{"formula": "diamond-cubic Ge", "sg": "Fd-3m, No. 227", "case": "S_Ge–H_i complex, at the measured lattice, charge +1, atom: Ge with 1 S at 2.39 Å and 3 Ge at 2.43 to 2.47 Å, 2.4 Å from the defect", "xc": "DFT (r2SCAN)", "ground-state q_Bader(Ge) [e]": 0.26, "shift in the QTAIM atomic charge of Ge from its value in the defect-free crystal [e]": 0.26}